Simulation summary

We ran r²SCAN on ZrMn2Fe4Ga6 (Immm, orthorhombic) and found that its largest atomic moment is 2.88 μB, its magnetisation is 0.84 T, its size of the spin polarisation at Fermi level is 24 % and its lead of parallel spins over the best other order is 41 meV per magnetic atom.
When LaCoAlCmO6 (Pm) is calculated with r2SCAN+U (remark: the magnetic order is undecided), the largest atomic moment is 6.46 μB, the magnetisation is 0.75 T and the lead of parallel spins over the best other order is 0.0 meV per magnetic atom.
When Ta5Zn18 (I4mm, tetragonal) is calculated with r²SCAN, the net moment is 0.0 μB/atom.
When MnVF6 (P21/c) is calculated with r²SCAN, the calculated least direct gap is 0.44 eV.